Simulation summary

We ran r2SCAN+rVV10 on the reaction [C2H3O2]* + Mo(NMe2)4 → NMe2* + [C2H3O2]Mo(NMe2)3 (Mo(NMe2)4 = tetrakis(dimethylamido)molybdenum) at a full inhibitor layer of acetic acid (bound by AcOH + NH2* → C2H3O2* + NH3; 4.3 per nm²) on a-Si3N4 with 4.3 NH2/nm² and 4.3 NH/nm² (1.16 nm² cell) (remark: one patch of a glass that a learned potential made; the slab has a lower form) and found that its dTS(Mo–O), reacting atoms is 3.12 angstrom, its dTS(N–Si), reacting atoms is 2.36 angstrom, its dTS(Mo–N), reacting atoms is 2.36 angstrom and its dTS(O–Si), reacting atoms is 1.66 angstrom. We ran r2SCAN+rVV10 on the reaction [CHO2]* + Mo(CO)6 → [CHO2]Mo(CO)5* + CO at a full inhibitor layer of HCOOH (bound by HCOOH → CHO2* + ½ H2; 7.2 per nm²), less one molecule per cell, on clean Mo(110) (1.54 nm² cell) and found that its dTS(Mo–O), reacting atoms is 3.10 angstrom and its dTS(Mo–C), reacting atoms is 3.00 angstrom. When the reaction [C2H5O]* + MoOCl4 → Cl* + [C2H5O]MoOCl3 at a full inhibitor layer of ethanol (bound by EtOH + OH* → C2H5O* + H2O; 5.4 per nm²), less one molecule per cell, on amorphous Al2O3 film surface with an areal OH density of 7.2/nm² (1.11 nm² cell) is calculated with r2SCAN+rVV10 (remark: an unconfirmed saddle; one patch of a glass that a learned potential made; the slab has a lower form), the dTS(Mo–O), reacting atoms is 3.02 angstrom, the dTS(Cl–Al), reacting atoms is 2.69 angstrom and the dTS(Mo–Cl), reacting atoms is 2.43 angstrom. When the reaction [CH3O3S]* + Mo(CO)6 → [CH3O3S]Mo(CO)5* + CO at a full inhibitor layer of methanesulfonic acid (bound by MeSO3H + OH* → CH3SO3* + H2O; 3.4 per nm²), less one molecule per cell, on amorphous SiO2 film surface with an areal OH density of 4.1/nm² (1.45 nm² cell) is calculated with r2SCAN+rVV10 (remark: one patch of a glass that a learned potential made; the slab has a lower form), the dTS(Mo–O), reacting atoms is 2.84 angstrom and the dTS(Mo–C), reacting atoms is 3.03 angstrom. When the reaction MoO2Cl2 → MoOCl2* + O* at a full inhibitor layer of (dimethylamino)trimethylsilane (bound by SiMe3(NMe2) → SiC5H14N* + ½ H2; 2.0 per nm²) on bare Co(0001) (1.47 nm² cell) is calculated with r2SCAN+rVV10 (remark: its electronic state is in doubt), the dTS(Mo–O), reacting atoms is 2.88 angstrom, the dTS(Mo–Co), reacting atoms is 2.41 angstrom and the dTS(O–Co), reacting atoms is 1.88 angstrom. We ran r2SCAN+rVV10 on the reaction [C5H7O2]* + Mo(NtBu)2(NMe2)2 → NMe2* + [C5H7O2]Mo(NtBu)2(NMe2)* (Mo(NtBu)2(NMe2)2 = bis(tert-butylimido)bis(dimethylamido)molybdenum) at a full inhibitor layer of acetylacetone (enol) (bound by Hacac → C5H7O2* + ½ H2; 2.7 per nm²) on bare W(110) (1.48 nm² cell) and found that its dTS(Mo–O), reacting atoms is 2.16 angstrom, its dTS(Mo–N), reacting atoms is 3.09 angstrom and its dTS(N–W), reacting atoms is 2.96 angstrom. We ran r2SCAN+rVV10 on the reaction [C2H3O2]* + Mo(PhEt)2 → [C2H3O2]Mo(PhEt)* + PhEt (Mo(PhEt)2 = bis(ethylbenzene)molybdenum) at a full inhibitor layer of acetic acid (bound by AcOH → C2H3O2* + ½ H2; 5.6 per nm²) on bare TiN(100) (1.78 nm² cell) (remark: a spectator ligand has slipped on or left its metal; an unconfirmed saddle) and found that its dTS(Mo–O), reacting atoms is 2.96 angstrom, its shortest reacting Mo–C bond distance in the transition-state structure, of 6 is 2.21 angstrom and its longest reacting Mo–C bond distance in the transition-state structure, of 6 is 3.30 angstrom.